Computed values

Formula & Space group & Case & Method & Remark & Solution energy of Be relative to bulk Be and bulk Si [eV] \\
\hline
cubic RuSi (ruthenium silicide) & Pm$\bar{3}$m & beryllium on the silicon site & RPBE on r²SCAN geometries & not checked against measurements; may not be converged with the cell's size & -0.37 \\